WZrS2Se2 (P3m1), -0.8% biaxial strain in the (0001) plane
functional: r2SCAN+rVV10
lattice constant a: 3.395 Å
lattice constant c: 12.76 Å
density: 6.481 g/cm³
mean distance to the nearest neighbour: 2.526 Å
shortest distance from Se to its first shell of neighbours: 2.560 Å
longest distance from Se to its first shell of neighbours: 2.653 Å

Al5GaNAs5 (P3m1, #156)
functional: HSEsol
calculated band gap: 0.56 eV